formula  space group  case  method  remark  result
Al_Si substitutional defect at the coincidence-site-lattice interface of Si-terminated CoSi2(111) and Ru(0001)  -  areal solute density 1/0.86 nm⁻², commensurate 7:13 surface cells, θ = 5.2°, ε(Ru) = 2%, 2%  r²SCAN  not checked against measurements; an idealized interface, with no sites tried inside the Ru; the conductor would break within itself first  free-surface segregation energy from a substitutional site in bulk CoSi2 (negative if bound) (solute on the Ru fracture surface) 1.42 eV
orthorhombic ScGe2  Cmcm  monocrystalline with (110) top facet, current flow in the plane of that facet and normal to [001], zero surface specularity  r2SCAN + a Boltzmann size-effect model  not checked against measurements; its bulk resistivity comes from a calculation that missed its lab check  film resistivity ρ at t = 5 nm, T = 295 K 50.0 μΩ·cm; film resistivity ρ at t = 10 nm, T = 295 K 40.0 μΩ·cm; film resistivity ρ at t = 20 nm, T = 295 K 35.0 μΩ·cm
gas-phase ion-pair formation e⁻ + Zn(OSiMe3)2 → Zn(OSiMe3)⁺ (rearranged) + OSiMe3⁻ + e⁻  -  -  PBE0-D3(BJ)//ωB97X-D3(BJ)  not checked against measurements  minimum energy thermochemically required for the reaction at 0 K 7.62 eV
W (110), bare  -  reaction Si2Cl6 → Si(SiCl3)Cl2* + Cl* at a full inhibitor layer of aniline (bound by aniline → C6H6N* + ½ H2; 2.0 per nm²), less one molecule per cell,, at a gas pressure of 10 Pa, in a 1.48 nm² simulation cell  transition-state theory on optB88-vdW//r2SCAN+rVV10  not checked against measurements; an upper limit; with estimated vibrations  log10 of the reaction probability at 400 °C 0.0
reaction SiHCl3* → SiHCl2* + Cl* on tetragonal WSi2(112)  -  -  non-spin-polarized r2SCAN+rVV10//rev-vdW-DF2  the same calculation in rev-vdW-DF2 missed its lab check; these minima needn't be the lowest  E_a (forward, from the last local minimum before the TS) 0.596 eV; E_TS − E(local minimum just after the TS) 2.072 eV
an adatom of Te on free-standing monolayer 2H-MoTe2  -  -  r2SCAN+rVV10  such values missed their lab check  transition level ε(0/−1) measured from the VBM 1.38 eV; transition level ε(0/−1) measured down from the CBM -0.20 eV; (0/-1) transition level referenced to vacuum -3.70 eV
the aqueous conversion of [Ca(H2O)9]²⁺ (tricapped trigonal prismatic, singlet) to [Ca(H2O)8]²⁺ (square antiprismatic, singlet)  -  balanced by liquid water  PBE0-D3(BJ)/SMD//B3LYP-D4 with no outer waters  not checked against measurements  standard Gibbs free energy change at 25 °C -20.8 kJ mol⁻¹
an O vacancy with added H near the interface of amorphous SiO2 on amorphous InGaZnO4 (model 2)  -  0.5 Å into the amorphous SiO2 from interface 2  HSE  one site in one model; includes a wider rearrangement of the stack; the passivant doesn't stay bonded at the defect; its depth differs with its charge; not checked against measurements  passivation reaction energy referenced to H2 molecules, with the Fermi level at mid-gap of amorphous InGaZnO4 (negative = exothermic) -1.76 eV
c-Si  -  B–S defect pair (B_Si–S_Si), charge 0, spin 1/2, about C3v symmetry, nucleus: Si with 1 B at 2.02 Å and 3 Si at 2.36 to 2.38 Å, 2.02 Å from the atom with the most spin, mean of 3 alike  r2SCAN on HSE06 geometries  probably depends on the cell's size  net spin within the atom's Voronoi cell 0.008 electrons
bare (100) face of TiN  -  reaction Hacac → C5H7O2* + H* (by C-H scission, with the H going to the surface's N; Hacac = acetylacetone (enol)), 1.16 nm² supercell  optB88-vdW//r2SCAN+rVV10  not checked against measurements  E(adsorbed products) − E(separated reactants) -1.06 eV
gas-phase reaction ZnMe(NHtBu) → ZnMe + NHtBu  -  -  r2SCAN-D4//PBE0-D3(BJ)  not checked against measurements  reaction enthalpy for bond cleavage at 298 K 308.8 kJ mol⁻¹
an isolated pair of neutral F and W atoms  -  lowest electronic state found, classical scattering by the repulsive part of the potential, by centre-of-mass energy  scalar-relativistic MP2  not checked against measurements  momentum transfer cross-section σ_mt at a collision energy of 100 eV 2.89 Å²; momentum transfer cross-section σ_mt at a collision energy of 300 eV 1.80 Å²; momentum transfer cross-section σ_mt at a collision energy of 1000 eV 0.968 Å²; momentum transfer cross-section σ_mt at a collision energy of 3000 eV 0.479 Å²
amorphous 4:2:3 indium-gallium-zinc oxide  -  Ga atom (bonded to 5 O at 1.85 to 2.23 Å), sample 6, generated by quenching, no defect introduced  r²SCAN  such values missed their lab check; a learned potential made the glass; the sign means little, as η is near 1  nuclear quadrupole coupling constant C_Q of ⁷¹Ga 10.2 MHz; asymmetry η_Q of the quadrupole coupling tensor 0.90
the aqueous cleavage of the Zn-O bond of Zn(OH)(H2O)2-OSn(OH)3 (a cluster model of an oxide of In, Ga, Zn or Sn, such as IGZO or ITO) by water  -  3 further explicit waters, in pure water, hydrolysis  ωB97M-V/C-PCM//B3LYP-D4  this method missed its lab check; includes the metal's uptake of water; the metal may hold too few waters; forms with a further bridge, which can be much lower, were left out  relative Gibbs energy of the pre-reactive complex (25 °C, separated reactants as zero) -77.5 kJ mol⁻¹; free energy change from the separate reactants to the Zn-O bond-breaking transition state at 25 °C -52.0 kJ mol⁻¹; relative Gibbs energy of the post-reaction complex (25 °C, separated reactants as zero) -63.4 kJ mol⁻¹
a-SiO2 with 4.1 surface OH sites per nm²  -  band of the C-H stretch of CH2 bonded to C and N (the lower in wavenumber of 2 such; one mode per cell) at the reacting site before the step O-H* + O-Hf(NEtMe)3* → (O)2Hf(NEtMe)2* + HNEtMe (earlier: Hf(NEtMe)4 binds at O-H and loses NEtMe as HNEtMe), cell area 1.5 nm²  GGA-PBEsol  not checked against measurements; one small patch, and a learned potential made the glass  per-cell infrared absorption intensity for light polarized normal to the surface 3.9 km/mol
MoO2I2 + Zn(C2H5)2 → MoO2(C2H5)I + Zn(C2H5)I (gas-phase ligand exchange)  -  -  ωB97M-V//ωB97X-D3(BJ)  -  ratio of the Eckart tunneling-corrected to the uncorrected rate constant for the highest TS at 100 °C 1; ratio of the Eckart tunneling-corrected to the uncorrected rate constant for the highest TS at 200 °C 1; ratio of the Eckart tunneling-corrected to the uncorrected rate constant for the highest TS at 300 °C 1; ratio of the Eckart tunneling-corrected to the uncorrected rate constant for the highest TS at 400 °C 1
SiF2N(CH3)2(ads) → SiFN(CH3)2(ads) + F(ads) on CoSi(100) with mixed Co/Si termination  -  -  r2SCAN+rVV10//rev-vdW-DF2  not checked against measurements; the slab's lower magnetic state isn't used  reaction energy with each species adsorbed separately 0.75 eV
H-covered Si(001)-2×1  -  reaction SiHCl(g) + H* → SiH2Cl* (insertion in a surface bond) at a surface Ge atom next to Ge, 2.36 nm² cell  ωB97M-V//r2SCAN+rVV10  not checked against measurements; a lower path may exist  forward reaction barrier from the adsorbed state 0.38 eV; E_TS relative to separated reactants -0.33 eV; reverse barrier 2.10 eV
aqueous conversion of [Fe(C5H7O2)(OH)(H2O)3]⁺ (octahedral, sextet, ligand bound by 2 carbonyl O) to [Fe(C5H7O2)(OH)(H2O)2]⁺ (trigonal bipyramidal, sextet, ligand bound by 2 carbonyl O)  -  balanced by liquid water; ligand, in any protonation state: acetylacetonate  ωB97M-V/SMD//B3LYP-D4 with no outer waters  not checked against measurements  standard Gibbs free energy change at 25 °C 11.3 kJ mol⁻¹
m-HfO2  -  F–vacancy defect pair (F_O–Vac_O), O sites with 4 Hf ligands, mean bond length 2.20 Å, and 3 Hf ligands, mean bond length 2.08 Å, net spin moment 1 μB when the charge is +2 and 0 μB when it is +1, metastable geometry at charge +2  HSE  the pair isn't bound at some charges; such barriers missed their lab check, and real ones can be far lower  ΔE_b for electron capture, q = +2 (classical, from potential energy curves along the configuration coordinate) 0.46 eV; electron capture barrier from Marcus theory (initial charge state +2) 0.43 eV
hexagonal GaN  P6_3mc  N-site P at the (0001) ESF, q = 0  r²SCAN  not checked against measurements  segregation energy at the site closest to the fault plane (negative = bound) -0.086 eV; segregation energy at the lowest-energy site near the fault (negative = bound) -0.094 eV; change in fault energy per 1% of sites, estimated for a dilute random solid solution -3.8 mJ/m²
amorphous 2:1:1 indium-gallium-zinc oxide  -  In atom (bonded to 6 O; 3.91 Å from the defect) at an O vacancy holding one H (charge -1; as H on metal; the missing O was bonded to 2 In and 1 Ga; nearest metals In at 1.9 Å, Ga at 2.1 Å, In at 2.3 Å, Zn at 2.7 Å and Zn at 3.2 Å)  HSE06 on r2SCAN geometries  such values missed their lab check, which had only other elements; a learned potential made the glass; it may ionize in a larger cell; metals trap two of the electrons, and in HSE06 such forms are almost never as stable as charge +1  ¹¹⁵In nuclear quadrupole coupling constant (C_Q) -207 MHz
β-Si3N4(0001) with 6.0 × 10¹⁴ NH2/cm² and 6.0 × 10¹⁴ NH/cm²  -  etch step (*N)2SiF2 + COF2(g) → (*N)SiF3 + *N(COF) (COF2 breaking the Si-N back bond; once the site has reacted with 1 HF; the site also has a dative bond to *NH2), 1.50 nm² surface cell  HSE06-D3(BJ)//r2SCAN+rVV10  not checked against measurements; other bonds change too  reaction energy from separated reactants to product at the most favorable site found -0.64 eV
gaseous Al(O2CH)2  -  name: bis(formato)aluminium  binary-encounter-Bethe (BEB) theory on Hartree-Fock orbitals with an ωB97M-V threshold  not checked against measurements  maximum total electron-impact ionization cross section 10.9 Å²; electron energy at the ionization cross section maximum 90 eV
first intermediate in the aqueous cleavage of the Si-Sb bond of SiH2(OH)-SbH2 (a cluster model of antimony-doped silicon) by F⁻  -  3 further explicit waters, etchant at 1 mol/L, associative path; at this point: adduct  B3LYP-D4/C-PCM  -  Si–Sb_LG distance (LG: leaving group) 3.150 Å; Si–F distance to the incoming group 1.683 Å; new bond–leaving group bond angle 172 °
cubic BeSe  F-43m  (111) coherent twin boundary, ortho-twin, one boundary per 36 Å  r²SCAN  not checked against measurements; a shift away from the gap comes only from the repetition  calculated band-gap shrinkage -0.043 eV; valence band edge shift with respect to the perfect crystal 0.008 eV; conduction band offset relative to the perfect crystal (positive upward) 0.052 eV
Si-C bond breaking by OH⁻ in the water-solvated Si(OSiH3)2(OH)-CH3 cluster model of a low-permittivity organosilicate  -  3 extra explicit H2O, [etchant] = 1 M, associative pathway  ωB97M-V/SMD//B3LYP-D4  this method missed its lab check; the change with temperature is unreliable  largest free energy barrier at 80 °C measured from the reactants or any preceding minimum 140.7 kJ mol⁻¹; log10 of the pseudo-first-order Eyring rate constant per bond in s⁻¹ at 80 °C and 1 mol/L etchant -8.0
the gas-phase dissociation WO2(NH2)2 → WO2(NH2) + NH2  -  -  ωB97M-V//ωB97X-D3(BJ)  not checked against measurements  bond strength (BDE, 0 K) 4.30 eV
Mo substituting for Ni at the (110) twin boundary in MnP-type NiSi  -  one solute atom per 0.68 nm²  r²SCAN  not checked against measurements  min E_seg vs. substitutional solute in bulk NiSi (E_seg < 0: segregation favored) -0.42 eV
amorphous 1:3:2 indium-gallium-zinc oxide  -  H atom (neighbours Zn at 1.77 Å (which has 4 O); nearest O at 2.46 and 2.54 Å) with the most spin in its sphere at interstitial H (charge 0; as H on metal; nearest metals Zn at 1.8 Å, Ga at 2.4 Å, Ga at 2.6 Å, Ga at 3.1 Å and Ga at 3.3 Å)  HSE06 on r2SCAN geometries  a learned potential made the glass; this form is never the stable one in HSE06  s-projected atomic spin population (PAW sphere) 0.303 electrons
Si2H6* → 2 SiH3* on Cl-precovered Mo(110) (8.9 Cl/nm²)  -  surface cell area 1.12 nm²  rev-vdW-DF2  this method missed its lab check on clean surfaces' barriers; an adsorbed state may be short-lived; the layer rearranges into a higher form than its reference, and a lower one may exist; only an estimate, as no saddle converged  forward activation barrier from the adsorbed reactant 1.32 eV
amorphous In-Ga-Zn oxide (In:Ga:Zn = 3:1:2)  -  O atom (bonded to 3 In and 1 Zn at 2.04 to 2.19 Å), defect-free, quenched sample 7  HSE06 on r2SCAN geometries  such values missed their lab check; a learned potential made the glass  ¹⁷O C_Q -1.69 MHz